First-principles data

Calculations on orthorhombic RuW3 [#71] (using the V3Ru cell parameters) with r²SCAN yield an avg. NN distance r_NN of 2.544 Å and a mean W-site bond distance (CN = 8) of 2.569 Å.
Calculations on orthorhombic Ir2NbZr2 [#71] (using the Zr2NbCo2 cell parameters) with GGA-PBEsol yield an avg. NN distance r_NN of 2.547 Å and a mean Ir-site bond distance (CN = 3) of 2.390 Å.
With HSE06, we obtain for triclinic Sn2CdZnP3As [#1] (ε_biax = +2% in the (001) plane, all other strains zero) an avg. NN distance r_NN of 2.507 Å, a minimum first-shell distance around Cd of 2.596 Å and a longest center-to-vertex distance in the Cd coordination polyhedron of 2.675 Å.
With r²SCAN, we obtain for monoclinic MgAsSe2Br [#12] (using the MgSbSe2Br cell parameters) an avg. NN distance r_NN of 2.542 Å and a mean As-site bond distance (CN = 5) of 2.767 Å.
With GGA-PBEsol, we obtain for tetragonal AlCu2Pt2 [#139] (using the Co2Cu2Al cell parameters) an avg. NN distance r_NN of 2.382 Å and a mean Pt-site bond distance (CN = 8) of 2.481 Å.
With r²SCAN, we obtain for ScGa2AlN4 [R-3m] (on the lattice of ScIn2AlN4) an avg. NN distance r_NN of 2.223 Å and a mean Ga-site bond distance (CN = 6) of 2.244 Å.
With r²SCAN, we obtain for hexagonal Au3Nb4 [#191] (using the Nb4Cu3 cell parameters) an avg. NN distance r_NN of 2.531 Å and a mean Au-site bond distance (CN = 4) of 2.472 Å.
With r²SCAN, we obtain for M'-type lutetium tantalate (using the InTaO4 cell parameters) an avg. NN distance r_NN of 1.954 Å and a mean Lu-site bond distance (CN = 6) of 2.206 Å.